Computed values

[r2SCAN] low-density a-InGaZnO4 model with ρ = 5.24 g·cm⁻³, Ga atom (bonded to 4 O; 2.94 Å from the defect) at interstitial H (charge -1; as H on metal; nearest metals In at 1.8 Å, Zn at 2.7 Å, Zn at 2.7 Å, Ga at 2.9 Å and Ga at 3.3 Å) (remark: such values missed their lab check; a learned potential made the glass; usually not the lowest form at this charge): C_Q(⁷¹Ga) = 19.4 MHz, electric field gradient asymmetry parameter = 0.68
[r2SCAN+rVV10] AlEt3 adsorbed on bare Ni(111), coverage 1.20 per nm², reacted: split into AlC4H10 (on Ni) and C2H5 (on Ni), 1 Al-C bond opened (remark: this method missed its lab check; counts from the monomer, though the vapour can be largely dimers; other products may be lower): reactive adsorption energy relative to the gas-phase molecule (negative = exothermic) = -2.40 eV
[r2SCAN+rVV10 on rescaled rev-vdW-DF2 geometries] ZrSi2(021) slab with one Cu atom substituted at the Zr site 1.1 Å below its Si-terminated surface, axes c < a < b (remark: the same calculation in rev-vdW-DF2 missed its lab check on pure metals): Cu_Zr defect formation energy with chemical potentials from solid Cu and solid Zr = 3.33 eV, energy change on moving the impurity to this site from an equivalent site 4.6 Å below the surface = -0.83 eV
[harmonic transition-state theory on r2SCAN+rVV10//rev-vdW-DF2] CH3CH2OH* dissociation to CH3CHOH* + H* on Br/Mo(110) with 5.3 Br atoms/nm², 1.12 nm² cell (remark: the same calculation in rev-vdW-DF2 missed its lab check on clean surfaces' barriers; the barrier may be too high, as the path starts above the reactants' lowest state; the layer rearranges into a higher form than its reference, and a lower one may exist; any barrier to entering the layer is left out): decadic logarithm of the reactive sticking coefficient at 300 °C in the absence of blocking by the layer = -4.5
[dielectric-dependent range-separated hybrid r2SCAN] Ge-for-S substitution in a freestanding 2H-phase MoS2 monolayer: favoured charge state q for E_F in the middle of the gap = 0.00 e, highest thermodynamically stable charge state = 1 e, smallest stable q (signed) = -2 e
[optB88-vdW//r2SCAN+rVV10] amorphous HfO2 with 6.7 OH per 100 Å² of surface, tetrakis(dimethylamido)hafnium adsorbed on a full inhibitor layer of (diethylamino)trimethylsilane (bound by SiMe3(NEt2) + H* → SiC3H9* + C4H11N; 2.5 per nm²), less one molecule per cell,, 1.19 nm² cell (remark: not checked against measurements; one patch of a glass that a learned potential made): E_ads of the molecule (negative = bound) = -1.33 eV
[ωB97M-V//ωB97X-D3(BJ)] gaseous MoCp(OH)2, name: (cyclopentadienyl)dihydroxomolybdenum (remark: not checked against measurements): vertical detachment energy of the anion = 1.02 eV
[CCSD(T)//ωB97X-D3(BJ)] gas-phase dissociative electron attachment e⁻ + GaMe2Br → GaMe2 + Br⁻ (remark: not checked against measurements): thermochemical onset at 0 K = 0.88 eV
[PBEsol on HSE06 geometries] Si, F–Zn complex (F_i–Zn_Si), charge 0, spin 1/2, about Cs symmetry, nucleus: Zn with 1 F at 2.07 Å and 3 Si at 2.32 to 2.51 Å, part of the defect, 2.51 Å from the atom with the most spin: ⁶⁷Zn quadrupolar coupling constant C_Q = -42.1 MHz, Voronoi spin population of the atom = 0.093 electrons
[CCSD(T)//ωB97X-D3(BJ)] the gas-phase dissociation B2Cl4 → BCl2BCl + Cl, parent molecule: diboron tetrachloride (remark: not checked against measurements): bond dissociation energy (BDE) at 0 K = 4.76 eV
[r2SCAN on r2SCAN+rVV10 geometries] clean Co(0001) surface, surface Co atom (bonded to 9 Co, and to C of the adsorbate; 0.1 Å above the adsorbate-free surface's top heavy atom; one of 2 alike) beside reacted AlEt3 (split into C4H10Al (on Co) and C2H5 (on Co)), coverage 1.19 per nm² (remark: other products may be lower): Co Bader charge (ground state) = 0.10 e, QTAIM charge of Co in the presence of the core hole, including the hole's charge = -0.01 e, m_spin at the Co site (ground state) = 1.81 μ_B, m_spin at the Co site (core hole present) = 0.48 μ_B
[r2SCAN] rhombohedral LaAlO3 [R-3c], Cu incorporated on the Al sublattice (Cu_Al), in its lowest form at each charge (remark: not checked against measurements): (-/2-) thermodynamic transition level above the valence band edge = 3.42 eV